First-principles data

PET-OMat-S (machine-learned potential) predicts that Al₂CuRu [R3m] has a bulk modulus of 132 GPa.

LDA predicts that PtZn3 [Pmm2] has a bulk modulus of 190 GPa.

MACE-MPA-0 (machine-learned potential) gives GaSnCu₂P₄ [I-4] a bulk modulus of 65 GPa.

PBEsol gives CoNi2Cu [P4/mmm] a bulk modulus of 215 GPa.

PBEsol predicts that SnMnCu₂OSe₃ [Cm] has a bulk modulus of 72 GPa.

PBEsol predicts that AlZnAsS [R3m] has a bulk modulus of 73 GPa.

PET-MAD-S 1.6 (machine-learned potential) gives TiMoN2 [Pnnm] a bulk modulus of 254 GPa.

PBEsol predicts that MgBa₃O₄ [R-3c] has a bulk modulus of 77 GPa.

PET-OMat-S (machine-learned potential) predicts that Rh₃TiY₂ [P4/mmm] has a bulk modulus of 128 GPa.

PET-OMat-S (machine-learned potential) gives GaAl₂N₂As [P3m1] a bulk modulus of 116 GPa.

PBEsol predicts that bct indium has a bulk modulus of 45 GPa. In the lab, it shows a bulk modulus of 41.1 GPa (tetragonal, 298 K).

PET-OMat-S (machine-learned potential) predicts that ordered Na₂AuP₀.₅Sb₀.₅ [Amm2] has a bulk modulus of 28 GPa.

PET-MAD-S 1.6 (machine-learned potential) gives BaMg2ZnGa [I4mm] a bulk modulus of 33 GPa.

GFN1-xTB (tight binding) gives AlB₄P₃As₂ [R3m] a bulk modulus of 127 GPa.

PBEsol gives Sc₃Rb₃Te₄Se₂ [C2/m] a bulk modulus of 35 GPa.

HSE06 predicts that IrCaRbH₆ [F-43m] has a bulk modulus of 37 GPa.

PBEsol predicts that PbSn₂Ca₃Se₆ [C2/m] has a bulk modulus of 54 GPa.

PBEsol predicts that Bi₂Al₅AsSe₃ [Pmm2] has a bulk modulus of 33 GPa.

PBEsol predicts that Pb₂BeMgAs₄ [I-4] has a bulk modulus of 52 GPa.

PBEsol predicts that MgLiTeI [P3m1] has a bulk modulus of 25 GPa.

PET-OMat-S (machine-learned potential) predicts that Nb₂Ti₂N₃ [I4/mmm] has a bulk modulus of 253 GPa.

r2SCAN predicts that Al₃VMn₂ [P4/mmm] has a bulk modulus of 133 GPa.

MACE-MPA-0 (machine-learned potential) predicts that NiIrSrBaO₆ [F-43m] has a bulk modulus of 129 GPa.

HSE06 predicts that TaHf₃O [Pm-3m] has a bulk modulus of 172 GPa.

MACE-MPA-0 (machine-learned potential) predicts that AlOsMn [P4/nmm] has a bulk modulus of 214 GPa.

MACE-MPA-0 (machine-learned potential) gives CsAuCdTe2 [Cmme] a bulk modulus of 16 GPa.

rVV10 gives ordered YClI₁.₅Br₀.₅ [P1] a bulk modulus of 11 GPa.

PBEsol predicts that GaCu₂Ca₃ [P4/mmm] has a bulk modulus of 43 GPa.

MACE-MPA-0 (machine-learned potential) predicts that calcium indate [P2₁/m] has a bulk modulus of 89 GPa.

PET-OMat-S (machine-learned potential) predicts that Ga₂ZnRu₃ [P4/mmm] has a bulk modulus of 188 GPa.

PBEsol predicts that MgCu2SiS4 [I-42m] has a bulk modulus of 84 GPa.

PBEsol gives AgPdSc [I4mm] a bulk modulus of 120 GPa.